First-principles data

triclinic C3H5N9 [No. 2], -3% biaxial strain in the (001) plane; HSE06+D3; largest N–ligand distance in the first coordination shell: 1.439 Å; strain along the (001) plane normal: 2.776 %
triclinic CdGa2N2O4Zn3 [No. 1]; r2SCAN meta-GGA; largest N–ligand distance in the first coordination shell: 2.176 Å
triclinic C23H25NO4 [No. 2]; HSE06+D3; largest N–ligand distance in the first coordination shell: 1.025 Å
C12H8N2O4 [P-1], at 2 GPa; HSE06+D3; largest N–ligand distance in the first coordination shell: 1.337 Å; (V − V0)/V0: -9.471 %
triclinic C6H5FN2 [No. 2]; r2SCAN+D3(BJ); largest N–ligand distance in the first coordination shell: 1.460 Å
triclinic C14H14N4O4 [No. 2], +1.5% biaxial strain in the (001) plane; r2SCAN+D3(BJ); largest N–ligand distance in the first coordination shell: 1.415 Å; strain along the (001) plane normal: -1.816 %
InB3N4 [Amm2], -0.75% biaxial strain in the (010) plane; HSE06 hybrid DFT; largest N–ligand distance in the first coordination shell: 1.501 Å; strain along the (010) plane normal: 0.697 %
orthorhombic scandium indium aluminum nitride Sc3InAl2N6 [No. 38], -2.4% uniaxial strain along [010]; HSE06 hybrid DFT; largest N–ligand distance in the first coordination shell: 2.376 Å; average lateral strain: 0.665 %